the reaction Ir(CH2CHCH2)(CO)3* → Ir(CH2CCH2)(CO)3* + H* on Ir(111) precovered with 3.1 CH2CHCH2 per nm², 1.61 nm² cell by harmonic transition-state theory on RPBE//rev-vdW-DF2 (remark: a bond is so stretched that an adsorbate may be little more than its pieces; a ligand is bound by another atom than usual; the barrier may be far too high, as the path may not begin at the reactant's lowest pose; may be too fast, as any rise to the separated fragments isn't counted; the reactant is unbound in this method, so this means little) -> log10(k_f/s⁻¹) at 200 °C 8.1, log10(k_f/s⁻¹) at 300 °C 9.0, log10(k_f/s⁻¹) at 400 °C 9.6
reaction RuCp2* + O* → Ru(cyclo[CCHCHCHCH])(Cp)* + OH* on Ru(10-15) precovered with 8.9 O per nm², 1.69 nm² of surface per periodic cell by harmonic transition-state theory on r2SCAN+rVV10//rev-vdW-DF2 (remark: the same calculation in rev-vdW-DF2 missed its lab check on clean surfaces' barriers; the layer rearranges into a higher form than its reference, and a lower one may exist; an adsorbate's ring lies on the surface, and has nearly left its metal; the layer rearranges into a lower form than its reference; the layer has a lower arrangement that the search missed; the barrier may be far too high, as the path may not begin at the reactant's lowest pose; the search may have missed a lower arrangement of the layer; may be too fast, as any rise to the separated fragments isn't counted) -> log10(k_f/s⁻¹) at 200 °C, per site at unit coverages -7.3, log10(k_f/s⁻¹) at 300 °C, per site at unit coverages -3.9, log10(k_f/s⁻¹) at 400 °C, per site at unit coverages -1.4
reaction CH₂CCH* + O* → CHCCH* + OH* on the Rh(100) surface by harmonic transition-state theory on r2SCAN+rVV10//rev-vdW-DF2 (remark: the same calculation in rev-vdW-DF2 missed its lab check on barriers) -> log10(k_f/s⁻¹) at 200 °C, per site at unit coverages 1.9, log10(k_f/s⁻¹) at 300 °C, per site at unit coverages 3.7, log10(k_f/s⁻¹) at 400 °C, per site at unit coverages 5.1, base-10 logarithm of the per-site reverse rate constant in s⁻¹ at 300 °C and unit coverages 4.9
formation of cyclo[CH₂CH₂CH₂CHCHCH]* and H* from cyclo[CH₂CH₂CH₂CH₂CHCH]* on the RuAl(110) facet with Al/Ru termination by harmonic transition-state theory on optB88-vdW//rev-vdW-DF2 (remark: the same calculation in rev-vdW-DF2 missed its lab check on barriers) -> log10(k_f/s⁻¹) at 200 °C 10.8, log10(k_f/s⁻¹) at 300 °C 11.2, log10(k_f/s⁻¹) at 400 °C 11.4, base-10 logarithm of the per-site reverse rate constant in s⁻¹ at 300 °C and unit coverages 7.8, log10 of the reaction probability per incident gas molecule at 300 °C 0.0
elementary step HCOOH* → CHOH* + O* on PF₃-covered Mo(110) with 3.6 preadsorbed PF₃ per nm², 1.12 nm² of surface per periodic cell by harmonic transition-state theory on rev-vdW-DF2 (remark: this method missed its lab check on clean surfaces' barriers) -> log10(k_f/s⁻¹) at 200 °C 9.5, log10(k_f/s⁻¹) at 300 °C 10.2, log10(k_f/s⁻¹) at 400 °C 10.7, base-10 logarithm of the per-site reverse rate constant in s⁻¹ at 300 °C and unit coverages -1.4
CH₃CCH(ads) → CH₃CC(ads) + H(ads) on Al-terminated NiAl(100) by harmonic transition-state theory on RPBE//rev-vdW-DF2 -> log10(k_f/s⁻¹) at 200 °C -0.5, log10(k_f/s⁻¹) at 300 °C 1.9, log10(k_f/s⁻¹) at 400 °C 3.6, base-10 logarithm of the per-site reverse rate constant in s⁻¹ at 300 °C and unit coverages 5.1, log10 of the reaction probability per incident gas molecule at 300 °C 0.0
dissociation of adsorbed SiHI₂ into adsorbed SiHI and I on the Co/Si-terminated CoSi₂(110) surface by harmonic transition-state theory on rev-vdW-DF2 (remark: this method missed its lab check on barriers) -> log10(k_f/s⁻¹) at 200 °C 11.9, log10(k_f/s⁻¹) at 300 °C 12.0, log10(k_f/s⁻¹) at 400 °C 12.1, base-10 logarithm of the per-site reverse rate constant in s⁻¹ at 300 °C and unit coverages 9.7